| compound | space group | method | magnetic moment [Bohr magnetons per atom] |
|---|---|---|---|
| orthorhombic Ge2As2SeCl4 | Imm2, no. 44 | r2SCAN+D4 | 0.00 |
| Tc3Pt4B2 | R-3m | GGA-PBEsol | 0.00 |